First-principles data

* AlMe3 adsorbed on Ge(100)-(2×1), with one SH and one H on each dimer, and every SH on the same side of the row, coverage 0.78 per nm², reacted: split into AlC2H7S (with SH from the surface, unbound) and CH3 (on Ge), 1 Al-C bond opened: rev-vdW-DF2//r2SCAN+rVV10 (remark: not checked against measurements; counts from the monomer, though the vapour can be largely dimers; other products may be lower) reactive chemisorption energy, gas-phase reference (negative = exothermic) -0.86 eV
* SiMe2(NMe2)2 adsorbed on bare Ta(110), coverage 0.81 per nm², reacted: split into SiC4H12N (on Ta), C2H5N (on Ta) and H (on Ta), 1 Si-N and 1 C-H bonds opened: r2SCAN+rVV10 (remark: this method missed its lab check; other products may be lower) reactive chemisorption energy, gas-phase reference (negative = exothermic) -4.66 eV
* CH3COOH* on bare RuO2(110), coverage 0.85 per nm², reacted: split into C2H3O2 (on Ru) and H (on O), 1 O-H bond opened: vdW-DF2 (remark: the same calculation in r2SCAN+rVV10 missed its lab check; other products may be lower) reactive chemisorption energy, gas-phase reference (negative = exothermic) -2.32 eV
* NO adsorbed on the α-cristobalite SiO2 (101) surface with 2.4 OSiMe3 nm⁻² and 2.4 OH nm⁻², coverage 0.61 per nm², reacted: CH3NO (with CH3 from the surface, on Si): HSE06-D3//r2SCAN+rVV10 (remark: not checked against measurements; one of several forms of this termination; other products may be lower) reactive chemisorption energy, gas-phase reference (negative = exothermic) -1.09 eV
* NF3 adsorbed on Si0.5Ge0.5(100)-(2×1), with one Cl on each dimer atom, coverage 0.82 per nm², reacted: split into NF (on Ge and Si), F (on Si) and F (on Ge), 2 F-N bonds opened: RPBE-D3//r2SCAN+rVV10 (remark: not checked against measurements; one random arrangement of the alloy; other products may be lower) reactive chemisorption energy, gas-phase reference (negative = exothermic) -4.02 eV
* imidazole adsorbed on Mo(110), with half a layer of O in threefold hollows (2×1), coverage 0.89 per nm², reacted: split into C3H3N2 (on Mo) and H (on Mo), 1 C-H bond opened: r2SCAN+rVV10 (remark: not checked against measurements; other products may be lower) reactive chemisorption energy, gas-phase reference (negative = exothermic) -2.15 eV
* Si2Cl6 adsorbed on bare anatase TiO2(101), coverage 0.86 per nm², reacted: split into SiOCl3 (with O from the surface, unbound), Cl (on Ti) and SiCl2 (on O), 1 Si-Si and 1 Si-Cl bonds opened: rev-vdW-DF2//r2SCAN+rVV10 (remark: not checked against measurements; electrons probably enter the slab's conduction band, so it's sensitive to the cell and method; other products may be lower) reactive chemisorption energy, gas-phase reference (negative = exothermic) -1.69 eV
* InMe3 adsorbed on Si(100)-(2×1), with one F on each dimer atom, coverage 0.85 per nm², reacted: split into InC2H6F (with F from the surface, unbound) and CH3 (on Si), 1 In-C bond opened: rev-vdW-DF2//r2SCAN+rVV10 (remark: not checked against measurements; other products may be lower) reactive chemisorption energy, gas-phase reference (negative = exothermic) -1.52 eV
* MeSO3H adsorbed on β-Si3N4(0001) with 6.0 NH2 and 6.0 NH per nm², coverage 0.67 per nm², reacted: split into CH3SO3 (unbound) and H (on N), 1 O-H bond opened: HSE06-D3//r2SCAN+rVV10 (remark: not checked against measurements; other products may be lower) reactive chemisorption energy, gas-phase reference (negative = exothermic) -1.64 eV
* HBr on hydroxylated monoclinic HfO2(-111) with 2.3 terminal and 2.3 bridging OH per nm², coverage 0.76 per nm², reacted: split into Br (on Hf) and H (on O), 1 Br-H bond opened: r2SCAN+rVV10 (remark: not checked against measurements; other products may be lower) reactive chemisorption energy, gas-phase reference (negative = exothermic) -1.86 eV
* GaMe3 adsorbed on hydroxylated bixbyite In2O3(111), with 3.4 bridging OH per nm², coverage 0.56 per nm², reacted: split into GaC2H6 (on O) and CH3 (on O), 1 Ga-C bond opened: RPBE-D3//r2SCAN+rVV10 (remark: not checked against measurements; electrons probably enter the slab's conduction band, so it's sensitive to the cell and method; other products may be lower) reactive chemisorption energy, gas-phase reference (negative = exothermic) -1.52 eV
* SiH2Cl2/wz-ZnO(10-10), hydroxylated (terminal OH: 3.0 nm⁻², bridging OH: 3.0 nm⁻², H2O: 3.0 nm⁻²), coverage 0.75 per nm², reacted: split into SiOH3Cl (with OH from the surface, unbound) and Cl (on Zn), 1 Si-Cl bond opened: r2SCAN+rVV10 (remark: not checked against measurements; other products may be lower) reactive chemisorption energy, gas-phase reference (negative = exothermic) -1.69 eV
* Sn(NMe2)4 adsorbed on W(110), with half a layer of O in threefold hollows (2×1), coverage 0.88 per nm², reacted: split into SnC6H18N3 (on W) and C2H6N (on W), 1 Sn-N bond opened: r2SCAN+rVV10 (remark: not checked against measurements; other products may be lower) reactive chemisorption energy, gas-phase reference (negative = exothermic) -2.74 eV
* SiH(NMe2)3 adsorbed on bare Ti(0001), coverage 0.84 per nm², reacted: split into SiC6H17N3 (on Ti) and 2 × H (on Ti), 1 Si-H and 1 C-H bonds opened: r2SCAN+rVV10 (remark: this method missed its lab check; the slab's magnetism is unchecked; the slab's magnetism is probably much exaggerated; other products may be lower) reactive chemisorption energy, gas-phase reference (negative = exothermic) -4.00 eV
* ZnEt2 adsorbed on bare α-Al2O3(0001), coverage 0.73 per nm², reacted: split into ZnC2H5 (on O) and C2H5 (on Al), 1 Zn-C bond opened: RPBE-D3//r2SCAN+rVV10 (remark: not checked against measurements; other products may be lower) reactive chemisorption energy, gas-phase reference (negative = exothermic) -2.23 eV
* O3 on clean β-Mo2N(001), coverage 0.69 per nm², reacted: split into 3 × O (on Mo), 2 O-O bonds opened: r2SCAN+rVV10 (remark: this method missed its lab check; the surface is metastable, as it has a lower form; other products may be lower) reactive chemisorption energy, gas-phase reference (negative = exothermic) -11.73 eV
* GaI3 on the bare copper (111) surface, coverage 1.14 per nm², reacted: split into GaI (on Cu) and 2 × I (on Cu), 2 Ga-I bonds opened: r2SCAN+rVV10 (remark: this method missed its lab check; counts from the monomer, though the vapour can be largely dimers; other products may be lower) reactive chemisorption energy, gas-phase reference (negative = exothermic) -3.74 eV
* HBr adsorbed on hydroxylated β-Ga2O3(010) with 5.8 terminal OH and 5.8 bridging OH per nm², coverage 0.73 per nm², reacted: split into Br (on Ga) and H (on O), 1 Br-H bond opened: rev-vdW-DF2//r2SCAN+rVV10 (remark: not checked against measurements; other products may be lower) reactive chemisorption energy, gas-phase reference (negative = exothermic) -1.34 eV
* SiH(NMe2)3 adsorbed on bare Pt(111), coverage 0.94 per nm², reacted: split into SiC6H18N3 (on Pt) and H (on Pt), 1 Si-H bond opened: vdW-DF2 (remark: the same calculation in r2SCAN+rVV10 missed its lab check; other products may be lower) reactive chemisorption energy, gas-phase reference (negative = exothermic) -1.67 eV
* SiH2I2 adsorbed on hydroxylated hexagonal La2O3(0001) with 10.0 OH per nm², coverage 0.83 per nm², reacted: split into SiH2I (on O) and I (on La), 1 I-Si bond opened: RPBE-D3//r2SCAN+rVV10 (remark: not checked against measurements; one of several forms of this termination; the surface is metastable, as it has a lower form; other products may be lower) reactive chemisorption energy, gas-phase reference (negative = exothermic) -2.86 eV
* W(NtBu)2(NMe2)2 adsorbed on bare cubic TaN(100), distorted, coverage 0.65 per nm², reacted: split into WC10H24N3 (on N and Ta) and C2H6N (on Ta), 1 W-N bond opened: rev-vdW-DF2 (remark: the same calculation in r2SCAN+rVV10 missed its lab check; the thin slab distorts; the surface is metastable, as it has a lower form; other products may be lower) reactive chemisorption energy, gas-phase reference (negative = exothermic) -4.41 eV
* CF3/CoSi2(111) adsorption system, bare substrate with Si-Co-Si trilayer termination, coverage 0.91 per nm², reacted: split into CF2 (on Co and Si) and F (on Si), 1 C-F bond opened: vdW-DF2 (remark: not checked against measurements; other products may be lower) reactive chemisorption energy, gas-phase reference (negative = exothermic) -3.05 eV
* BCl3 adsorbed on bare bixbyite Y2O3(111), coverage 0.52 per nm², reacted: split into BCl2 (on O) and Cl (on Y), 1 B-Cl bond opened: r2SCAN+rVV10 (remark: not checked against measurements; other products may be lower) reactive chemisorption energy, gas-phase reference (negative = exothermic) -4.29 eV
* O3 on O-precovered Ru(0001) (quarter monolayer, hcp hollows, 2×2 periodicity), coverage 0.99 per nm², reacted: split into O (on Ru) and O2 (on Ru), 1 O-O bond opened: rev-vdW-DF2 (remark: not checked against measurements; other products may be lower) reactive chemisorption energy, gas-phase reference (negative = exothermic) -5.86 eV